First-principles data

the reaction MoO2(acac)2* → MoO(acac)2* + O* on Mo(110) precovered with 9.1 H per nm², 1.75 nm² cell, acac: acetylacetonate / rev-vdW-DF2 (remark: this method missed its lab check on clean surfaces' barriers; the barrier may be too high, as the path starts above the reactants' lowest state; only an estimate, as no saddle converged) / energy barrier for the surface reaction from the adsorbed initial state: 0.65 eV / TS energy vs. gas-phase reactant: -4.95 eV
Ru–acac bond cleavage on Ru(10-15) (Ru(acac)(CO)2* → Ru(CO)2* + acac*), acac: acetylacetonate / r²SCAN+rVV10//rev-vdW-DF2 (remark: the same calculation in rev-vdW-DF2 missed its lab check; the barrier may be far too high, as the path may not begin at the reactant's lowest pose; DFT didn't follow the whole path) / energy barrier for the surface reaction from the adsorbed initial state: 0.92 eV